Calculated properties

We ran PBEsol on Fe₂CoMn₂Ni [P4mm, tetragonal] (remark: doubtful) and found that its lowest optical phonon at the zone centre (negative if imaginary) is 127.8 cm⁻¹.

We ran LDA on SrMg₂H₆ [P-31m, trigonal] (-1.5% biaxial strain parallel to (11-20)) and found that its lowest optical phonon at the zone centre (negative if imaginary) is -78.79 cm⁻¹.

We ran PBEsol on RbNaCdTe₂ [I-4m2, tetragonal] (remark: without LO-TO splitting) and found that its highest zone-center phonon is 216 cm-1.

When K₂Li₂SnTe₄ [Fmm2, orthorhombic] (+1.2% biaxial strain parallel to (001)) is calculated with PBEsol (remark: doubtful), the mean electronic relative permittivity is 6.835 and the long-wavelength refractive index (mean over directions) is 2.614.

When Ru₅NiAl₆ [P4/mmm, tetragonal] is calculated with LDA (remark: doubtful: it includes the strain energy of another functional's geometry), the formation energy is -0.64 eV/atom.

We ran BEEF-vdW on L12 Pt3Pb [Pm-3m] (remark: without LO-TO splitting) and found that its highest zone-center phonon is 139 cm-1.

We ran LDA on La6Pb3O2 [I4/mmm] and found that its volume is 27.8 Å³/atom.

When HfZr₂SiO₈ [I-42m, tetragonal] (at p = 5 GPa) is calculated with CAM-B3LYP, the theoretical band gap is 9.11 eV.